Calculated properties

- PtB (P-3m1): r2SCAN electron phonon coupling lambda 0.11, three lowest branches share of lambda 64 %, superconducting temperature 0.00 K, superconducting temperature anisotropic 0.00 K, Sommerfeld coefficient with phonon enhancement 0.47 mJ/(K² mol of formula units), states of both spins at Fermi level 0.09 per eV per atom
- CaGa2 (P63/mmc): r2SCAN electron phonon coupling lambda 0.10, three lowest branches share of lambda 22 %, superconducting temperature 0.00 K, superconducting temperature anisotropic 0.00 K, Sommerfeld coefficient with phonon enhancement 0.67 mJ/(K² mol of formula units), states of both spins at Fermi level 0.09 per eV per atom
- In2ZnAg9 (P4/mmm): r2SCAN electron phonon coupling lambda 0.34, three lowest branches share of lambda 23 %, superconducting temperature 0.00 K, superconducting temperature anisotropic 0.00 K, Sommerfeld coefficient with phonon enhancement 10 mJ/(K² mol of formula units), states of both spins at Fermi level 0.27 per eV per atom
- Al2Ti3O (P4_132): r2SCAN electron phonon coupling lambda 0.33, three lowest branches share of lambda 3 %, superconducting temperature 0.00 K, superconducting temperature anisotropic 0.14 K, Sommerfeld coefficient with phonon enhancement 8.7 mJ/(K² mol of formula units), states of both spins at Fermi level 0.46 per eV per atom